First-principles data

Mg3Zn2S3Se2 (space group R3m), -1.5% uniaxial strain along [1-100] by DFT-r2SCAN → volume 22.6 Å³/atom
SbNO (space group Cc) by PBE0 → volume 20.8 Å³/atom
GaB$_2$N$_2$P (space group I$\bar{4}$m2, tetragonal), P = 9 GPa by TM → volume 9.2 Å³/atom
YCoGa$_2$ (space group Cmcm, orthorhombic) by SG4 → volume 16.7 Å³/atom